First-principles data

PBEsol ΔSCF on r²SCAN+rVV10 geometries gives a surface Ir atom (bonded to 9 Ir, and to C of the adsorbate; 0.1 Å above the adsorbate-free surface's top heavy atom; one of 3 alike) beside intact adsorbed Pt(MeCp)Me3 on bare Ir(111) (coverage 0.98 per nm²) (remark: its lab check passed, but had no case like this) an EB(Ir 4f7/2) (EF = 0, calibrated to one experimental line) of 60.50 eV and an Ir 4f7/2 chemical shift referenced to the substrate's own Ir 4f7/2 line of -0.31 eV.